isolated neutral Br–Tl atom pair, spin treatment: unrestricted, state: lowest found; scalar-relativistic ωB97M-V (remark: unlike r2SCAN's); net number of unpaired electrons at 0.45 Å 2; net number of unpaired electrons at 0.5 Å 2; net number of unpaired electrons at 0.6 Å 0.00; net number of unpaired electrons at 0.7 Å 0.00
orthorhombic Ca2Hg (Pnma), r2SCAN-relaxed structure, b < a < c; r2SCAN + Boltzmann transport with a constant mean free path (remark: this method missed its lab check; so anisotropic that a polycrystal's value can lie far from the mean); single-band carrier concentration at 295 K from the absolute value of the mean RH 0.721 ×10²² cm⁻³; ratio of Hall mobility to mean free path (in nm) at 295 K 3.84 cm²/(V s)